{"formula": "NH2/NH-terminated amorphous Si3N4 (4.3 NH2/nm², 4.3 NH/nm²)", "case": "reaction [C2H3O2]* + HfCp2Cl2 → Cl* + [C2H3O2]Hf(C5H5)2Cl (HfCp2Cl2 = dichlorobis(cyclopentadienyl)hafnium) at a full inhibitor layer of acetic acid (bound by AcOH + NH2* → C2H3O2* + NH3; 4.3 per nm²), less one molecule per cell,, in-plane cell area 1.16 nm², pressure of the gas 10 Pa", "xc": "transition-state theory on ωB97M-V//r²SCAN+rVV10", "remark": "not checked against measurements; its edge-sharing tetrahedra may be unusually reactive; one patch of a glass that a learned potential made; the slab has a lower form; with estimated vibrations", "Arrhenius activation energy Ea with the adsorbed state as initial state, T = 250 °C [eV]": 2.60, "log10 of the first-order rate constant for reaction of the adsorbed species, in s⁻¹, at 250 °C": -13.7, "log10(k_rev/s⁻¹) at 250 °C": -6.4, "Arrhenius desorption energy E_des of the gaseous product, T = 250 °C [eV]": 0.89, "lg(k_des/s⁻¹) for gaseous product desorption, T = 250 °C": 11.4, "log10 of the reaction probability per surface collision at 250 °C": -20.9}
{"formula": "gas-phase dissociation InCl2(OPh) → InCl(OPh) + Cl", "xc": "B2GP-PLYP-D3(BJ)//ωB97X-D3(BJ)", "remark": "not checked against measurements", "bond dissociation energy at 0 K [eV]": 3.59}
{"formula": "isolated neutral Ni–Hg diatomic system", "case": "lowest-energy electronic state found", "xc": "scalar-relativistic r²SCAN", "HOMO eigenvalue at an interatomic distance of 2.4 Å [eV]": -4.17}
{"formula": "an O vacancy near the interface of amorphous HfO2 on amorphous In2O3", "case": "0.5 Å into the amorphous In2O3 from interface 2, at a site bonded to 1 Hf + 2 In", "xc": "hybrid DFT (HSE06)", "remark": "one site in one model; shallow levels aren't counted; a nearby site is lower; a lower state of another sort isn't counted; a lower structure may be missing", "thermodynamically stable charge state for all Fermi levels in the gap of amorphous In2O3 [e]": 2}
{"formula": "a-InGaZnO4 obtained at a quenching rate of 3 K ps⁻¹", "case": "O atom (bonded to 2 In and 1 Ga; to 3 In and 1 Ga without the defect; 3.45 Å from the defect) at an O vacancy (charge 0; the missing O was bonded to 3 In; nearest metals In at 1.7 Å, In at 2.1 Å, In at 2.4 Å, Ga at 2.9 Å and Ga at 3.5 Å)", "xc": "DFT (r2SCAN)", "remark": "such values missed their lab check; a learned potential made the glass", "oxygen-17 quadrupolar coupling C_Q [MHz]": 3.22, "asymmetry parameter η of the electric field gradient tensor": 0.42}
{"formula": "reaction of adsorbed Pt(CH3)2 with adsorbed H to give adsorbed Pt(CH3) and CH4 on silicon-terminated PtSi(011) (lattice constants b < a < c)", "xc": "rev-vdW-DF2", "remark": "this method missed its lab check; a pose with a barely broken bond is lower; a much lower path may exist", "Ea relative to separately adsorbed reactants [eV]": 1.26}
{"formula": "α-aluminium oxide", "case": "P-on-Al substitution, net spin moment: 0 μB for charge -2, 1 μB for charge -3", "xc": "hybrid DFT (HSE06)", "remark": "one charge is never the lowest (negative U); such values missed their lab check", "lattice relaxation energy in charge state -2, starting from the relaxed structure of charge state -3 [eV]": 2.13, "Huang–Rhys factor S for relaxation in charge state -2 from the geometry of charge state -3": 45, "ħΩ (charge -2, -2/-3 configuration coordinate) [meV]": 42, "ħΩ (charge -3, -2/-3 configuration coordinate) [meV]": 44, "emission linewidth at 0 K for hole capture by the -3 charge state [eV]": 0.75}
{"formula": "fluorinated rutile SnO2(110) surface with F coverage of 9.3 nm⁻²", "case": "reaction Sn* + F* + Sn(acac)2(g) → Sn(acac)* + SnF(acac)(g) at a top Sn atom (originally bonded to 5 O and 1 F), 1.29 nm² supercell", "xc": "rev-vdW-DF2//r²SCAN+rVV10", "remark": "not checked against measurements; sensitive to the slab's thickness", "energy of reaction for ligand uptake [eV]": -0.10}
{"formula": "(111) surface of iridium carrying 1.0 Cl per nm² on the terrace", "case": "etch step *IrCl2 + *Cl → IrCl3(g) (the Ir is an adatom, and takes Cl from the terrace), 1.02 nm² supercell", "xc": "r²SCAN+rVV10", "remark": "a structure isn't fully relaxed; other bonds change too", "ZPE correction to Ea, referenced to the start of the path [eV]": -0.01}
{"formula": "2H-MoTe2", "sg": "P63/mmc", "case": "Ge on Te's site", "xc": "hybrid DFT (HSE06)", "remark": "a lower state may be missing", "zero-phonon line energy E_ZPL for capture of a hole by the defect with charge -1 [eV]": 0.92, "structural relaxation energy after a defect of charge -1 captures a hole [eV]": 0.41, "avg. phonon energy (h⁺ capture at q = -1) [meV]": 15, "lower-bound estimate of the Huang–Rhys parameter S for hole trapping in charge state -1": 27.7, "crossing-point barrier for nonradiative multiphonon hole capture by the center in charge state -1 [eV]": 0.17, "Eem (radiative h⁺ capture, initial charge -1) [eV]": 0.52}
{"formula": "formation of the IrO2⁺/Cl⁻ ion pair in electron collisions with free IrO2Cl molecules", "xc": "B2GP-PLYP-D3(BJ)//ωB97X-D3(BJ)", "remark": "not checked against measurements", "0 K thermochemical limit for the reaction [eV]": 10.24}
{"formula": "beta-nickel monoaluminide", "xc": "DFT (r2SCAN)", "remark": "not checked against measurements", "Ni-s fraction of the projected DOS at the Fermi energy [%]": 3, "Ni-p fraction of the projected DOS at the Fermi energy [%]": 4, "Ni d-state weight in the summed PDOS at EF [%]": 58, "Al-s fraction of the projected DOS at the Fermi energy [%]": 5, "Al-p fraction of the projected DOS at the Fermi energy [%]": 30}
{"formula": "reaction star-C4* → CCC* + C* on Al/Ir-terminated IrAl(110)", "case": "star-C4: three bare carbon atoms around a fourth", "xc": "optB88-vdW//rev-vdW-DF2", "remark": "not checked against measurements", "reaction energy E_rxn, non-interacting separate adsorbates [eV]": -0.72}
{"formula": "the reaction Cu(hfac)2(g) + 6 Al(CH3)2Cl(g) → CuAl(s) + 2 Al(hfac)(CH3)2(g) + 3 Al(CH3)Cl2(g) + 5 CH3(g)", "case": "hfac: hexafluoroacetylacetonate", "xc": "RPBE//rev-vdW-DF2", "remark": "this method missed its lab check, putting depositions too far uphill", "reaction energy from total electronic energies [eV]": 4.11, "ΔG_rxn (200 °C, each gas at 1 bar) [eV]": 2.06, "ΔG_rxn (300 °C, each gas at 1 bar) [eV]": 1.71, "ΔG_rxn (400 °C, each gas at 1 bar) [eV]": 1.36}
{"formula": "isolated neutral Ti–Mn diatomic system", "case": "b = 0 trajectory on the lowest electronic state found, as a function of relative translational energy", "xc": "scalar-relativistic MP2", "remark": "not checked against measurements; far from CCSD(T), as second order isn't enough", "minimum internuclear distance at a collision energy of 10 eV [angstrom]": 1.172, "minimum internuclear distance at a collision energy of 30 eV [angstrom]": 1.059}
{"formula": "aqueous [MoO2(C2H4NO2)(C2H5NO2)(OH)] complex", "case": "octahedral, singlet, ligand bound by 1 amine N and 2 carboxyl O, protonated at amine N; ligand, in any protonation state: glycinate", "xc": "ωB97M-V/SMD//B3LYP-D4 with 12 explicit outer waters", "total outer-water charge (IAO) [e]": -0.09}